TlErTe2 in R-3m, #166 was studied in r²SCAN+rVV10, where its valence-band hole effective mass within the ab plane equals 0.28 m_e and its hole effective mass along [001] equals 0.15 m_e.
Within r²SCAN+rVV10, C8H7ClO3 in P21, #4 is found to have a m*h,a of 3.1 m_e.
Ca6Bi2AsP in P21/c, #14 was studied in r²SCAN+rVV10, where its mh* (2° from c*) equals 0.37 m_e, its hole effective mass along the b axis equals 0.77 m_e and its mh* (2° from a) equals 1.5 m_e.
Within r²SCAN+U, ScCr3O9 in Cc is found to have a mh* (2° from a) of 7.5 m_e, a hole effective mass along the b axis of 16 m_e and a mh* (2° from c*) of 49 m_e.
Ra(NH3)2(BH4)2 in Pnc2, #30 was studied in r²SCAN+rVV10, where its m*h,a equals 1.4 m_e and its hole effective mass along the b axis equals 1.5 m_e.
triclinic neodymium orthoborate was studied in DFT-r2SCAN, where its effective hole mass 6° away from the [1−1−1] direction equals 1.8 m_e, its effective hole mass 6° away from the [01−1] direction equals 2.4 m_e and its effective hole mass 22° away from the [111] direction equals 11 m_e.
CmHTe in P-6m2, #187 was studied in DFT-r2SCAN, where its valence-band hole effective mass within the ab plane equals 0.28 m_e and its hole effective mass along [001] equals 1.8 m_e.
Within DFT-r2SCAN, Bi2ClF5 in Immm, #71 is found to have a hole effective mass along [001] of 0.41 m_e, a m*h,a of 1.9 m_e and a hole effective mass along the b axis of 5.7 m_e.
Within r²SCAN+rVV10, UHBrCl in R3m, #160 is found to have a valence-band hole effective mass within the ab plane of 14 m_e.
Within r²SCAN+U, Fe5Cr(PO4)6 in R3, #146 is found to have a valence-band hole effective mass within the ab plane of 46 m_e.
Within r²SCAN+U+rVV10, Cs2Tl2MnCl6 in C2/m is found to have an effective hole mass 3° away from the [101] direction of 1.0 m_e, a hole effective mass along the b axis of 1.2 m_e and an effective hole mass 15° away from the [10−1] direction of 14 m_e.
Within r²SCAN+U, Rb2Ni2TeO6 in C2/m, #12 is found to have a hole effective mass along the b axis of 6.5 m_e and a hole mass 9° off the bc-plane normal of 20 m_e.
indium sulfide in Cm, #8 was studied in r²SCAN+rVV10, where its mh* (6° from c*) equals 0.37 m_e, its hole effective mass along the b axis equals 2.3 m_e and its mh* (6° from a) equals 3.5 m_e.
PbSnF6 in R-3, #148 was studied in DFT-r2SCAN, where its valence-band hole effective mass within the ab plane equals 3.4 m_e and its hole effective mass along [001] equals 1.8 m_e.
Within DFT-r2SCAN, CuRuTaO6 in P42nm is found to have a valence-band hole effective mass within the ab plane of 1.5 m_e and a hole effective mass along [001] of 1.5 m_e.
LiBaScS3 in Cmcm, #63 was studied in DFT-r2SCAN, where its hole effective mass along [001] equals 0.34 m_e, its m*h,a equals 1.0 m_e and its hole effective mass along the b axis equals 1.8 m_e.
Within DFT-r2SCAN, magnesium hexafluorogermanate in P312, #149 is found to have a valence-band hole effective mass within the ab plane of 13 m_e and a hole effective mass along [001] of 13 m_e.
Within r²SCAN+U, MgMn2V2O8 in Amm2 is found to have a hole effective mass along [001] of 11 m_e, a hole effective mass along the b axis of 14 m_e and a m*h,a of 23 m_e.
Within r²SCAN+U, CrV5(PO4)6 in P1 is found to have an effective hole mass 14° away from the [01−1] direction of 16 m_e.
C14H8N2 in P21/c was studied in r²SCAN+rVV10, where its hole effective mass along the b axis equals 4.5 m_e, its hole effective mass along [001] equals 6.2 m_e and its mh* (⊥ bc plane) equals 7.5 m_e.
TeSe2 in P2 was studied in r²SCAN+rVV10, where its hole mass 25° off the bc-plane normal equals 0.24 m_e, its hole effective mass along the b axis equals 0.66 m_e and its effective hole mass 10° away from the [10−1] direction equals 0.72 m_e.
Na2CaCoO4 in I-4, #82 was studied in r²SCAN+U, where its valence-band hole effective mass within the ab plane equals 14 m_e and its hole effective mass along [001] equals 41 m_e.
Sr5Ta4O15 in P-3c1 was studied in DFT-r2SCAN, where its valence-band hole effective mass within the ab plane equals 6.9 m_e and its hole effective mass along [001] equals 12 m_e.
Li4Pb3O8 in R-3m, #166 was studied in DFT-r2SCAN, where its valence-band hole effective mass within the ab plane equals 2.0 m_e and its hole effective mass along [001] equals 5.7 m_e.